First-principles data

ZrPtZnIn (F-43m, no. 216); DFT (PBEsol); bulk modulus: 144 GPa
ordered AlP0.125As0.75Sb0.125 (Pmm2, no. 25), Si atom occupying a P lattice site (SiP), 1 out of 4; hybrid DFT (HSE06); calculated widest gap near the Fermi level: 1.222 eV; calculated gap between filled and empty levels: 0.000 eV